DFT results

Formula; Case; Method; Result
Hf(NEtMe)4 adsorbed on bare Pd(111); molecular adsorbate, areal density 0.61 nm⁻²; r2SCAN+rVV10; "deformation energy of the surface 0.36 eV; deformation energy of the adsorbate 1.47 eV; interaction energy of the deformed adsorbate and surface -5.55 eV; nonlocal dispersion term of the adsorption energy -1.61 eV"
HCOOH on the rutile SnO₂(110) facet, hydroxylated with 4.7 terminal and 4.7 bridging OH per nm²; molecular adsorbate, areal density 0.78 nm⁻²; r2SCAN+rVV10; "deformation energy of the surface 0.54 eV; deformation energy of the adsorbate 0.30 eV; interaction energy of the deformed adsorbate and surface -1.61 eV; nonlocal dispersion term of the adsorption energy -0.15 eV; zero-point energy change on adsorption 0.01 eV; highest harmonic wavenumber of the adsorbate 3024 cm-1"